First-principles data

r²SCAN predicts that Cu$_{3}$AgIn$_{5}$ (I-4m2) has a heat of formation of -0.03 eV atom⁻¹. r²SCAN gives Sn5CdTe6 (C2/m) a heat of formation of -0.28 eV atom⁻¹. HSE predicts that Au2CdGeS4 (Pmn21) (-0.8% biaxial strain in the (100) plane) has a calculated direct band gap of 2.310 eV. In experiments on AgGaP2Se6 (α, orthorhombic, Pbca), the band gap is 2.6 eV. GW (G0W0 from HSE06) predicts that AgGaP2Se6 (P-31c) has a calculated direct band gap of 1.885 eV. r²SCAN+SOC predicts that Hf2V3Rh (R-3m) (-1% biaxial strain in the (0001) plane) has a cell volume per atom of 15.9 A^3/atom. DFT-LDA gives WSn3S2Se6 (P2/m) (remark: doubtful: it includes the strain energy of another functional's geometry) a heat of formation of -0.32 eV atom⁻¹. rVV10 predicts that Fe$_{2}$Ga$_{2}$O$_{5}$ (P-3m1) has a heat of formation of -1.50 eV atom⁻¹. DFT-LDA predicts that C40 TaSi$_{2}$ (P6$_{4}$22) has a density of states within about 0.2 eV of the Fermi energy of 0.369 states/eV per atom.